DFT results

Mg3SeS2 [Cmcm] by HLE16 => theoretical energy band gap 3.77 eV